Simulation summary

r2SCAN+rVV10 with HSE06 band edges predicts that the cubic CaS(100)/cubic Cu3TaSe4(100) heterojunction has a valence offset (film less substrate) of -0.0891 eV and a conduction offset (film less substrate) of 0.912 eV.